We ran revPBE on the (0001) surface plane of hcp Ni (P6$_3$/mmc, no. 194) (18.4 Å film) and found that its E$_{vac}$ − E$_F$ is 4.93 eV. In experiments on Ni (Fm-3m), the work function is 5.04 eV. We ran DFT (PBE) on the (100) surface plane of TiW (Cmmm, no. 65) (7.8 Å film) and found that its E$_{vac}$ − E$_F$ is 3.53 eV.